Calculated properties

[r2SCAN] YAl3N4 (space group Cm, No. 8), cerium-for-aluminum substitution (Ce_Al), an ordered alloy, on the 2a site with 4 N neighbours at a mean 1.96 Å: Bader charge of the Ce atom (defect charge +1) = 2.02 e, Bader charge of the Ce atom (defect charge 0) = 1.79 e, Bader charge of the Ce atom (defect charge -1) = 1.47 e